DFT results

r2SCAN+rVV10 gives SrSn2Te3 [Immm] a gap slope with pressure of -57.9 meV/GPa, a calculated gap slope with log volume of 2.46 eV, a calculated least direct gap slope with log volume of 2.55 eV and a hydrostatic bulk modulus of 42.4 GPa.